DFT results

| Crystal | Symmetry | Case | Functional | Result |
|---|---|---|---|---|
| corundum (Al2O3) | - | In_Al center, defect charge -2, In relaxes away from the ideal site | PBEsol | distance r(In–O) to the 3 nearest O atoms adjacent to In or to its site before relaxation 2.17 Å; longitudinal force constant between In and each of the 3 nearest O atoms neighboring it or its starting site 7.8 eV/Å²; indium–oxygen separation for the 4th to 6th nearest O atoms in the combined coordination environment of In and its original site 2.53 Å; In–O stretching force constant for the 4th to 6th nearest O among the neighbors of In and of its initial site 0.9 eV/Å² |
| alpha-Ga2O3 | R-3c | In on Ga's site, neutral | PBEsol | d(In–O) for the 3 closest O atoms 2.06 Å; harmonic indium–oxygen stretch constant for the 3 closest oxygen atoms 10.2 eV/Å²; interatomic distance r between In and its 4th–6th closest O atoms 2.21 Å; radial spring constant between indium and the 4th to 6th closest oxygen atoms 4.1 eV/Å² |
| rutile GeO2 | P42/mnm, no. 136 | In_Ge center, defect charge of -1 | HSE06 | d(In–O) for the 6 closest O atoms 2.06 Å; harmonic indium–oxygen stretch constant for the 6 closest oxygen atoms 10.4 eV/Å² |
| rutile SnO2 | - | In_Sn center, defect charge of -1 | PBEsol | d(In–O) for the 2 closest O atoms 2.12 Å; harmonic indium–oxygen stretch constant for the 2 closest oxygen atoms 6.4 eV/Å²; distance from In to each of its 3rd to 6th closest O neighbors 2.14 Å; In–O stretching force constant for the 3rd to 6th nearest O atoms 5.7 eV/Å² |
| wurtzite ZnO | P63mc, no. 186 | In_Zn center, defect charge of +1 | r2SCAN | d(In–O) for the 3 closest O atoms 2.06 Å; harmonic indium–oxygen stretch constant for the 3 closest oxygen atoms 11.1 eV/Å²; d(In–O) for the 4th nearest O atom 2.08 Å; In–O stretching force constant for the 4th nearest O atom 9.9 eV/Å² |
| monoclinic ZrO2 | P21/c | In on Zr's site, charge -1 | HSE06 | d(In–O) for the 4th nearest O atom 2.24 Å; In–O stretching force constant for the 4th nearest O atom 2.6 eV/Å²; d(In–O) for the 5th nearest O atom 2.25 Å; In–O stretching force constant for the 5th nearest O atom 2.3 eV/Å²; d(In–O) for the 6th nearest O atom 2.27 Å; In–O stretching force constant for the 6th nearest O atom 1.0 eV/Å² |